DFT results

Compound	Case	Method	Ta 5d share of the extra electron's orbital in the relaxed anion [%]	Cl 3p share of the extra electron's orbital in the relaxed anion [%]	Share of the extra electron's orbital in the relaxed anion that lies outside the free atoms' occupied shells [%]	Root-mean-square radius of the extra electron's orbital in the relaxed anion [Å]
gaseous TaCl3(OiPr)2	name: trichlorodiisopropoxotantalum	ωB97M-V//ωB97X-D3(BJ)	70	20	8	1.7